First-principles data

orthorhombic germanium monoselenide, boron substituting for germanium / r²SCAN+rVV10 / nearest-neighbour B–Se distance, charge state +1 1.95 Å / displacement of B from the lattice site in charge state +1 1.11 Å / nearest-neighbour B–Se distance, charge state -1 2.02 Å / displacement of B from the lattice site in charge state -1 1.66 Å